DFT results

Q: What does B2GP-PLYP-D3(BJ)//ωB97X-D3(BJ) give for the reaction PHBr$_{2}$(g) → PBr$_{2}$(g) + H(g) (remark: not checked against measurements)?
A: The dissociation energy at 0 K is 2.94 eV.

Q: What does r2SCAN+rVV10 in VASP give for OH adsorbed on bare θ-TaN(0001), ending in Ta (molecular adsorption, coverage 1.12 nm⁻²) (remark: this method missed its lab check; the surface is metastable, as it has a lower form; at best metastable, as a reacted form is lower in r2SCAN+rVV10)?
A: The adsorption energy (negative if bound) is -5.70 eV.